First-principles data

* a-GaZnO (Ga:Zn = 1:1), Zn atom (bonded to 4 O; 3.91 Å from the defect) at interstitial H (charge -1; as H on metal; nearest metals Zn at 1.6 Å, Zn at 1.6 Å, Ga at 2.7 Å, Ga at 3.0 Å and Ga at 3.4 Å): r2SCAN meta-GGA (remark: not checked against measurements; a learned potential made the glass; usually not the lowest form at this charge; includes a lasting rearrangement of the glass; without the cell's charged background, about 0.2 eV higher per unit of positive charge; with the core hole its sign may differ) Zn 1s binding energy shift without final-state effects, relative to the Zn average in the defect-free film -0.38 eV, initial-state ΔBE(Zn 1s) vs. the same atom without the defect -0.02 eV